First-principles data

With HISS, we obtain for oxygen vacancy in 4:1:1 amorphous In-Ga-Zn oxide (In:Ga:Zn cation ratio) (174-atom cell, configuration 5) (remark: a learned potential made the glass; not checked against measurements; a lower path may be missing) a long-range diffusion barrier relative to the most stable site, q = +2 of 1.36 eV. Calculations on O-deficient site (V_O) with added S close to the a-SiO$_2$/a-InGaZnO$_4$ interface (z = 3.3 Å into amorphous InGaZnO$_4$, with z = 0 at interface 1) with HISS (remark: one site in one model; includes a wider rearrangement of the stack; not checked against measurements) yield a detachment energy of sulfur as a free atom, with the charge state staying at +1 of 1.91 eV, a detachment energy of sulfur as a free atom, with the charge state staying at 0 of 3.56 eV and a binding energy of S relative to a free S atom (positive if bound), Fermi level at the CBM of amorphous InGaZnO$_4$ of 3.56 eV. With PBEsol ΔSCF on r²SCAN+rVV10 geometries, we obtain for a surface W atom (bonded to 10 W, and to C of the adsorbate; level with the adsorbate-free surface's top heavy atom) beside intact adsorbed CF3COOH on clean W(110) (adsorbed at a surface density of 0.88 × 10¹⁴ per cm²) (remark: its lab check passed, but had no case like this) a W 4f7/2 binding energy (referenced to the Fermi level, calibrated to one measured line) of 31.09 eV and a W 4f7/2 CLS relative to the substrate component of -0.30 eV. Calculations on boron diffusion toward the stepped Ir(211) surface from below (1.4 B atoms/nm², from the lowest-energy site at a depth of 2.15–4.3 Å to the lowest-energy site within 2.15 Å below the surface) with r²SCAN+rVV10 on rescaled rev-vdW-DF2 geometries (remark: not checked against measurements) yield an overall activation energy (no ZPE) of 1.68 eV.